We ran r²SCAN on Ca2Rh (101) (space group I4/mcm) (film 11.5 angstroms in thickness) and found that its surface energy is 0.74 J/m². We ran HSE on Ag2In2Sn (101) (space group P4/mbm) (film 9.1 angstroms in thickness) (remark: doubtful: it includes the strain energy of another functional's geometry) and found that its surface energy is 0.42 J/m².